crystal, case, functional, remark, length of the breaking Br-H bond in the transition state [Å], "imaginary frequency of the transition state (magnitude, rigid slab) [1/cm]", net Bader charge of the adsorbate at the transition state [e], E_ZPE(TS) − E_ZPE(IS) [eV]
decomposition of the HBr adsorbate to Br and H adatoms on aluminum-terminated Al3Ti(110), -, rev-vdW-DF2, -, 1.62, 129, -0.36, -0.07
reaction HBr* → Br* + H* on Si-terminated C54-TiSi2(111) precovered with 8.8 Br per nm², supercell area of 1.36 nm², rev-vdW-DF2, "the layer has a lower arrangement that the search missed; the surface itself rearranges; the layer rearranges into a higher form than its reference, and a lower one may exist; the search may have missed a lower arrangement of the layer; may include a further rebuilding of the surface; the layer is metastable", 1.80, 800, -0.51, -0.08